First-principles data

compound & symmetry & system & method & remark & result \\
\hline
CdS$_{3}$SeZn$_{3}$ & No. 156 & neutral vacancy on the cadmium sublattice, 32-atom supercell & DFT-PBEsol & doubtful: the moment doesn't fit the electron count, so bands are partly filled on this k-mesh & total magnetic moment per cell 0.572 μB; maximum atom-resolved spin moment 0.080 μB \\
AmO2 & Fm-3m & neutral O vacancy, 24-atom cell & DFT-PBEsol & - & total magnetic moment per cell 42 μB; maximum atom-resolved spin moment 4.909 μB \\
Sc-Ir-Co compound Sc$_{2}$IrCo & No. 123 & neutral vacancy on the scandium sublattice, 32-atom supercell & DFT-r2SCAN & doubtful & total magnetic moment per cell 2.894 μB \\
rhombohedral BiFeO3 & R3c & In substituting for Fe, 1 in 8 & r2SCAN+rVV10 & - & total magnetic moment per cell 5 μB; maximum atom-resolved spin moment 3.912 μB \\
rubidium lithium chloride RbLiCl$_{2}$ & No. 63 & neutral vacancy on the lithium sublattice, 48-atom supercell & DFT-r2SCAN & - & total magnetic moment per cell 1 μB; maximum atom-resolved spin moment 0.428 μB \\
cesium palladium chloride CsPdCl$_{3}$ & No. 72 & copper-for-palladium substitution, site fraction 1/8 & DFT-r2SCAN & - & total magnetic moment per cell 1 μB; maximum atom-resolved spin moment 0.559 μB \\
Al$_{2}$As$_{5}$Ga$_{5}$Sb$_{2}$ & No. 8 & neutral vacancy on the antimony sublattice (next to 4 Ga), 42-atom supercell & DFT-HSE06 & doubtful & total magnetic moment per cell 1 μB \\
β1-AlCu$_{3}$ & - & chromium-for-copper substitution (next to 4 Al and 4 Cu), site fraction 1/24 & r2SCAN+rVV10 & doubtful & total magnetic moment per cell 3.496 μB \\
RaMoF6 & R-3m & S substituting for F, 1 in 18 & DFT-r2SCAN & - & total magnetic moment per cell 5 μB; maximum atom-resolved spin moment 1.247 μB \\
TaRuFeAl & F-43m & neutral Fe-on-Ta antisite, 32-atom cell & DFT (LDA) & - & total magnetic moment per cell 3.074 μB; maximum atom-resolved spin moment 2.538 μB \\
lithium tetrathiophosphate & No. 31 & neutral vacancy on the lithium sublattice (site 2 of 2), 32-atom supercell & DFT-PBEsol & - & total magnetic moment per cell 0.909 μB; maximum atom-resolved spin moment 0.097 μB \\
silver rhodium fluoride AgRhF$_{4}$ & No. 14 & palladium-for-rhodium substitution, site fraction 1/4 & mBEEF & - & total magnetic moment per cell 1 μB; maximum atom-resolved spin moment 0.768 μB \\
rhombohedral BaTiO3 & R3m & Rb substituting for Ba, 1 in 9 & N12 & doubtful & total magnetic moment per cell 0.999 μB \\
scandium iridium oxide Sc$_{6}$IrO$_{12}$ & No. 148 & neutral iridium antisite on the scandium site, 38-atom supercell & DFT-PBEsol & - & total magnetic moment per cell 6 μB; maximum atom-resolved spin moment 0.995 μB \\
CsNbO$_{8}$P$_{2}$ & No. 12 & chlorine-for-oxygen substitution (site 3 of 3), site fraction 1/24 & optB88-vdW & - & total magnetic moment per cell 1 μB; maximum atom-resolved spin moment 0.662 μB \\
manganese chromium tin oxide MnCr$_{2}$SnO$_{6}$ & No. 146 & indium-for-manganese substitution, site fraction 1/4 & r2SCAN+rVV10 & - & total magnetic moment per cell 9.926 μB; maximum atom-resolved spin moment 4.259 μB \\